Simulation summary

Compound, Case, Theory, Remark, Result
*MoO2Br2 → *MoO2Br + *Br on Mo(110) predosed with boron to 23.2 atoms nm⁻², cell cross-section 1.12 nm^2, rev-vdW-DF2, this method missed its lab check on clean surfaces' barriers; the saddle has no imaginary mode on a rigid slab, "transition-state level on the energy profile, with the gas-phase reactant as zero -1.94 eV; difference in gas-referenced transition-state energy between the covered and clean surfaces (covered − clean) 3.24 eV"
decomposition of CH3CH(CH3)OH* to CH3C(CH3)OH* + H* over Rh(111) in the presence of coadsorbed cyclopentadienyl (Cp) at 1.9 nm⁻², cell cross-section 1.57 nm^2, RPBE//rev-vdW-DF2, any barrier to entering the layer is left out, "transition-state level on the energy profile, with the gas-phase reactant as zero 1.32 eV"